| Compound | Space group | System | Theory | Remark | Result |
|---|---|---|---|---|---|
| FrCoF₃ | No. 194 | substitutional copper impurity at the cobalt site, site fraction 1/6 | DFT (PBEsol) | doubtful: the cell's symmetry or starting geometry may have kept it from a lower structure | largest spin moment on one atom 2.660 μB |
| WTi₃Mo₂C₆ | No. 12 | - | optB88-vdW | doubtful: it includes the strain energy of another functional's geometry | formation energy -0.58 eV per atom |
| Hf3S3Se2Te | Cm | sheet, 1 layer | HSE06+D3 | - | cleavage energy 0.24 J/m² |
| Y₂ScAu (100) surface | No. 44 | 7.1 Å thick | SCAN+rVV10 | - | calculated band gap 0.00 eV |